DFT results

monoclinic hafnium oxide, indium on the hafnium site complexed with lutetium on the hafnium site (InHf–LuHf), spin-polarized, total moment 1 μB at charge state -1 and 0 μB at charge state -2, not the lowest-energy structure but a metastable one at charge state -1
functional: HSE06 + one-dimensional multiphonon theory
remark: one charge is never the lowest (negative U); the pair isn't bound at some charges; the host also self-traps holes; from an extrapolated curve; near or past the s-wave limit, so it only shows fast capture; such values missed their lab check badly, and real capture can be far faster
direct multiphonon capture cross-section at 300 K (hole capture at charge -2): 3e-12 cm²
direct multiphonon capture cross-section at 150 K (hole capture at charge -2): 6.1e-12 cm²
direct multiphonon capture cross-section at 450 K (hole capture at charge -2): 2e-12 cm²
direct multiphonon capture coefficient at 300 K (hole capture at charge -2): 2e-05 cm³/s
activation energy of the capture cross-section near 300 K (hole capture at charge -2): -0.03 eV